According to r²SCAN, S substituting for Ru at the Σ7 (321)[-111] symmetric tilt grain boundary in CsCl-type RuAl (one solute atom per 1.00 nm²) (remark: not checked against measurements) has a minimum segregation energy over all sites, relative to a substitutional site in bulk RuAl (negative if bound) of -1.43 eV.